Computed values

Mg3Sc4 (I4/mmm) / DFT (r2SCAN) / nearest neighbours (Mg–Mg) 3.13 Å / nearest neighbours (Sc–Mg) 3.22 Å / nearest neighbours (Sc–Sc) 3.22 Å
Gd2H2ICl3 (P3m1) / r2SCAN+rVV10 / nearest neighbours (Gd–H) 2.22 Å / nearest neighbours (Gd–Cl) 2.81 Å / nearest neighbours (H–Cl) 2.82 Å / nearest neighbours (H–I) 3.08 Å
PaCr2Na3Se6 (C2/m) / DFT (r2SCAN) / nearest neighbours (Cr–Se) 2.68 Å / nearest neighbours (Pa–Se) 2.80 Å / nearest neighbours (Na–Se) 2.91 Å
TlLiSiF6 (P312) / DFT (r2SCAN) / nearest neighbours (Si–F) 1.70 Å / nearest neighbours (Li–F) 2.02 Å / nearest neighbours (Tl–F) 2.78 Å
ordered GdOI0.5Cl0.5 (P4mm) / r2SCAN+rVV10 / nearest neighbours (Gd–O) 2.26 Å / nearest neighbours (Gd–Cl) 3.07 Å / nearest neighbours (Gd–I) 3.36 Å
GaMg4La5 (P4/mmm) / DFT (r2SCAN) / nearest neighbours (La–Ga) 3.26 Å / nearest neighbours (La–Mg) 3.42 Å
Ru3NbGe2 (P4/mmm) / DFT (r2SCAN) / nearest neighbours (Ru–Ge) 2.57 Å / nearest neighbours (Nb–Ru) 2.77 Å
Na4PaU3S8 (R-3m) / DFT (r2SCAN) / nearest neighbours (Pa–S) 2.78 Å / nearest neighbours (U–S) 2.81 Å / nearest neighbours (Na–S) 2.91 Å
SnPtSb (P2/m) / DFT (r2SCAN) / nearest neighbours (Pt–Sb) 2.65 Å / nearest neighbours (Pt–Sn) 2.69 Å
WHfScO6 (P4_2nm) / r2SCAN+U / nearest neighbours (W–O) 1.93 Å / nearest neighbours (Hf–O) 2.06 Å / nearest neighbours (Sc–O) 2.07 Å
B2 TiRh (Pm-3m) / DFT (r2SCAN) / nearest neighbours (Ti–Rh) 2.68 Å
Ca3Ag4Ge4 (Immm) / DFT (r2SCAN) / nearest neighbours (Ge–Ge) 2.52 Å / nearest neighbours (Ag–Ge) 2.64 Å / nearest neighbours (Ca–Ge) 3.12 Å
Pd9Mn2Cr (P4/mmm) / DFT (r2SCAN) / nearest neighbours (Cr–Pd) 2.75 Å / nearest neighbours (Pd–Pd) 2.75 Å / nearest neighbours (Mn–Pd) 2.76 Å
ordered BeSnAs0.5P1.5 (C2) / DFT (r2SCAN) / nearest neighbours (Be–P) 2.19 Å / nearest neighbours (Be–As) 2.28 Å / nearest neighbours (Sn–P) 2.52 Å
LiCu3HfSe4 (P-43m) / DFT (r2SCAN) / nearest neighbours (Cu–Se) 2.50 Å / nearest neighbours (Hf–Se) 2.50 Å / nearest neighbours (Li–Se) 2.52 Å
RePr2C2 (Pnma) / DFT (r2SCAN) / nearest neighbours (Re–C) 1.90 Å / nearest neighbours (Pr–C) 2.62 Å